Computed values

Q: What does r²SCAN+rVV10 give for orthorhombic RbCdZnSb$_{2}$ (Cmme)?
A: The mass density is 5.56 g cm⁻³, the cohesive energy per atom is 2.20 eV/atom and the density of states at the Fermi energy is 0.25 per eV per atom.

Task: estimate the r2SCAN result for rhombohedral PbPtCl$_{6}$ (R$\bar{3}$m).
Answer: r2SCAN electronic dielectric constant 4.75

Q: What does HSE06 give for BaY2PdO5 (P4/mbm)?
A: The calculated energy gap is 3.9 eV.

Task: estimate the r2SCAN result for tetragonal ScPt$_{5}$P (P4/mmm).
Answer: mass density 16.06 g cm⁻³, energy above the lowest-energy combination of other phases -66 meV per atom, cohesive energy per atom 6.03 eV/atom and density of states at the Fermi energy 0.17 per eV per atom

Q: What does r²SCAN+U give for tetragonal Ba$_{6}$Ni$_{2}$O$_{9}$ (I4/m)?
A: The E$_{f}$ is -2.3 eV/atom.

Task: estimate the r2SCAN result for tetragonal Ce$_{2}$Sn$_{5}$Bi (I4/mmm).
Answer: cell volume per atom 27 A^3/atom

Task: estimate the r²SCAN+rVV10 with independent particles and HSE06's gap, at long wavelengths result for tetragonal Ba$_{2}$BiH (P4/nmm) (gap: HSE06, wavelength: 589, thickness: 500).
Answer: static refractive index in the independent-particle approximation 2.99 and independent-particle birefringence Δn in the long-wavelength limit 0.029

Q: What does r2SCAN give for hexagonal V$_{3}$Os$_{5}$Si (P$\bar{6}$)?
A: The maximum local moment m$_{max}$ is 0.45 Bohr magnetons, the J$_{s}$ is 0.07 T, the absolute DOS spin polarization at E$_{F}$ is 2 % and the energy gain of the FM state over the most stable alternative spin configuration is 7 meV per magnetic atom.